According to DFT-PBEsol, Al6 Ni3 Pt1 (11-20) (P3m1) (thickness t = 8.1 Å) has a work function of 4.75 eV.